Computed values

Crystal  Symmetry  Case  Theory  Remark  Formation energy [eV/atom]
ordered Cd0.625Hg0.375Te  Cm  -  PBE+D3(BJ)  doubtful: it includes the strain energy of another functional's geometry  -0.2
Sc2InBN4  P2/m  -  PET-OMat-S (machine-learned potential)  -  -0.9
ZrPtGe  F-43m  -  DFT-LDA  -  -1.1
Cd2SeTe  P4/nmm  started as P4/nmm  TPSS  doubtful: it includes the strain energy of another functional's geometry  -0.4
SnSi2O6  C2  -  r²SCAN  -  -2.5
Ge7C  Pmn21  -  r2SCAN+SOC  doubtful: it includes the strain energy of another functional's geometry  0.3
Pb2Ti2P3Cl3  P-6m2  -  vdW-DF-C09  doubtful: it includes the strain energy of another functional's geometry  -0.9
Li3AgAuH5  Imm2  -  r2SCAN+SOC  doubtful: it includes the strain energy of another functional's geometry  -0.1
LaAl2TiO6  P3m1  -  r2SCAN+rVV10  doubtful: it includes the strain energy of another functional's geometry  -2.9
BC2O  Pmm2  -  MS2  doubtful: it includes the strain energy of another functional's geometry  -0.2
SnHfSi2O8  C2  -  GGA-PBE  -  -2.6
Mg2Zn4S3Se3  P3m1  -  PET-MAD-S 1.6 (machine-learned potential)  -  -1.1